With r²SCAN, we obtain for Ta5FeRu4 in P4/mmm an average atomic basin volume of tantalum from Bader analysis of 13.8 Å3, an average atomic basin volume of iron from Bader analysis of 13.6 Å3 and an average atomic basin volume of ruthenium from Bader analysis of 18.1 Å3.
With r²SCAN+rVV10, we obtain for Cs<sub>6</sub>H<sub>3</sub>ClF<sub>2</sub> in C2/m an average atomic basin volume of cesium from Bader analysis of 39.6 Å3, an average atomic basin volume of hydrogen from Bader analysis of 20.3 Å3, an average atomic basin volume of chlorine from Bader analysis of 35.5 Å3 and an average atomic basin volume of fluorine from Bader analysis of 19.2 Å3.